{"compound": "Ta", "space_group": "Im-3m", "system": "C migration by the interstitial mechanism, at the highest saddle for diffusion in three dimensions, C next to 4 Ta", "method": "r2SCAN meta-GGA", "shortest C-Ta interatomic distance [angstrom]": 2.06, "distance between the C atom and the closest Ta site of the perfect lattice [angstrom]": 1.85, "C hop length [angstrom]": 1.65}
{"compound": "tantalum nitride", "space_group": "P-6m2, #187", "system": "C bound to the N vacancy, C in 6-fold Ta coordination", "method": "r2SCAN meta-GGA", "shortest C-Ta interatomic distance [angstrom]": 2.22, "C offset from the closest perfect-lattice N position (a vacancy) [angstrom]": 0.00}